{"compound": "orthorhombic Mo2ZrO8", "method": "r2SCAN meta-GGA", "centre of the most intense infrared absorption band [cm-1]": 723, "maximum IR mode intensity [km/mol]": 3311, "total intensity of the IR-active modes [km/mol]": 15905, "highest longitudinal-optic (LO) polar mode frequency [cm-1]": 1017}
{"compound": "MoW3Te4Se4", "space_group": "#156", "method": "r2SCAN+rVV10 and r2SCAN", "centre of the most intense infrared absorption band [cm-1]": 242, "maximum IR mode intensity [km/mol]": 293, "total intensity of the IR-active modes [km/mol]": 497, "highest longitudinal-optic (LO) polar mode frequency [cm-1]": 298}
{"compound": "NiBiLaBaO6", "space_group": "#1", "method": "r2SCAN+U and HSE06", "centre of the most intense infrared absorption band [cm-1]": 291, "maximum IR mode intensity [km/mol]": 1472, "total intensity of the IR-active modes [km/mol]": 7331, "highest longitudinal-optic (LO) polar mode frequency [cm-1]": 612}
{"compound": "FeRb3S3", "space_group": "#14", "method": "r2SCAN+rVV10 and HSE06", "centre of the most intense infrared absorption band [cm-1]": 342, "maximum IR mode intensity [km/mol]": 336, "total intensity of the IR-active modes [km/mol]": 1328, "highest longitudinal-optic (LO) polar mode frequency [cm-1]": 377}
{"compound": "Ca4TeSe3", "space_group": "#13", "method": "r2SCAN+rVV10 and r2SCAN", "centre of the most intense infrared absorption band [cm-1]": 162, "maximum IR mode intensity [km/mol]": 469, "total intensity of the IR-active modes [km/mol]": 2343, "highest longitudinal-optic (LO) polar mode frequency [cm-1]": 261}
{"compound": "orthorhombic MnSb2S4", "method": "r2SCAN and PBEsol+U", "centre of the most intense infrared absorption band [cm-1]": 109, "maximum IR mode intensity [km/mol]": 1111, "total intensity of the IR-active modes [km/mol]": 4039, "highest longitudinal-optic (LO) polar mode frequency [cm-1]": 352}
{"compound": "AlGaSb2", "space_group": "#160", "method": "r2SCAN+rVV10 and r2SCAN", "centre of the most intense infrared absorption band [cm-1]": 320, "maximum IR mode intensity [km/mol]": 275, "total intensity of the IR-active modes [km/mol]": 621, "highest longitudinal-optic (LO) polar mode frequency [cm-1]": 332}
{"compound": "ZnK4P2", "space_group": "#166", "method": "r2SCAN+rVV10 and r2SCAN", "centre of the most intense infrared absorption band [cm-1]": 423, "maximum IR mode intensity [km/mol]": 532, "total intensity of the IR-active modes [km/mol]": 1289, "highest longitudinal-optic (LO) polar mode frequency [cm-1]": 449}